Ge5SiN8 in I-4, -1.5% biaxial strain in the (001) plane by HSE06@PBE -> computed energy band gap 3.59 eV
orthorhombic Ge2SiC in Pmm2, no. 25, at 6 GPa by DFT-PBEsol -> volume per atom 15.8 Å^3/atom
tetragonal WMo4 in I4/m, no. 87, +1.5% equibiaxial strain in (100) by DFT (LDA) -> cell length c 3.159 Å, ρ 12.26 g/cm³, average nearest-neighbor distance 2.690 Å, minimum distance from Mo to its nearest neighbors 2.688 Å, distance from Mo to its farthest first-shell neighbor 2.737 Å, strain perpendicular to the (100) plane -1.254 %
tetragonal ZrTi3O8 in P-4m2, no. 115, -3.6% equibiaxial strain in (110) by rev-vdW-DF2 -> elastic strain energy 20.67 meV per atom, avg. in-plane stress (+ = tension) -7.454 GPa
tetragonal Al2GaBAs4 in P-42m, no. 111, -1.2% equibiaxial strain in (001) by DFT-PBEsol (remark: doubtful) -> directional harmonic mean hole mass ⟨1/m_h*⟩⁻¹ 0.332 m0
trigonal WMoN2 in P3m1, no. 156, 6% unlike-species pairs, P3m1 ordering by PET-OMat-S (machine-learned potential) -> volume per atom 10.2 Å^3/atom
monoclinic ScB2N3 in Cm, no. 8 by PBE+D3(BJ) -> ρ 3.535 g/cm³, average nearest-neighbor distance 1.578 Å, lattice parameter along the a axis 10.53 Å, lattice parameter b 2.673 Å, cell length c 7.406 Å, ∠(a, c) of the conventional cell 101.8 degrees
trigonal ZrTi2N3 in P-3m1, no. 164, -1.5% equibiaxial strain in (0001) by DFT-PBEsol -> strain perpendicular to the (0001) plane 1.209 %